Q: What does evGW0@r2SCAN give for AlB2PAs2 [Imm2]?
A: The calculated E_gap is 1.3 eV.